Simulation summary

formula; case; theory; remark; XPS chemical shift of Ru 3d5/2 from the substrate component [eV]
bare RuAl(110); "surface Ru atom (bonded to 6 Al and 4 Ru, and to Ga of the adsorbate; level with the adsorbate-free surface's top heavy atom) beside reacted GaCl3 (split into ClGa (on Ru) and 2 × Cl (on Al and Ru)), coverage 1.00 per nm²"; RPBE ΔSCF on r2SCAN+rVV10 geometries; "its lab check passed, but had no case like this; other products may be lower"; 0.00